DFT results

| formula | symmetry | system | method | lowest optical phonon at the zone centre (negative if imaginary) [cm⁻¹] |
|---|---|---|---|---|
| Ge$_3$Si$_2$ | R$\bar{3}$m | - | r2SCAN meta-GGA | 55.80 |
| BaSrAu$_2$P$_2$ | P$\bar{3}$m1 | - | vdW-DF2 | 46.94 |
| Hg$_3$ZnS$_2$Te$_2$ | Pmm2 | +2.4% biaxial strain in the (001) plane, other dimensions held | Stillinger-Weber (force field) | 41.42 |
| Hg3Mg3Se5Te | P3m1 | - | r2SCAN meta-GGA | 16.25 |